Crystal; Space group; Case; Functional; Remark; Result
Zr2IrGa8; P4/mmm; -; r²SCAN; -; theoretical band gap 0.00 eV
Ba24MoTe15O72; P3m1; -; r2SCAN with spin-orbit coupling; -; "VB-edge spin splitting Δv from r2SCAN 0.000 meV; linear spin-splitting coefficient at the valence band maximum (r2SCAN) 0.00 eV Å; proportion of Rashba-type spin texture at the VB edge calculated with r²SCAN 0.00 %; r2SCAN spin splitting at the conduction band minimum 0.000 meV; coefficient of the k-linear term in the conduction-band-edge spin splitting calculated with r2SCAN 0.00 eV Å"
Ca4As2S; Fd-3m; (110) surface; r2SCAN+rVV10; may be polar; surface formation energy 0.81 J m⁻²
c-indium sesquioxide; -; O(i) defect; r2SCAN, against HSE06's band edges; -; "EC − ED 1.60 eV; defect acceptor level above the valence band edge 2.36 eV; depth of the defect's deepest level from the nearer band edge 1.00 eV"
Th4PdAg; I422; -; r2SCAN+rVV10; -; magnetic moment per atom 0.00 μ_B/atom
Zn2GeSiN4; P21; (101) slab; r²SCAN; may be polar; surface formation energy 2.07 J m⁻²
La3ScO6; P21/c; -; HSE; -; theoretical band gap 5.84 eV
NdTm3S6; P21/m; -; r²SCAN; -; enthalpy of formation -2.38 eV/atom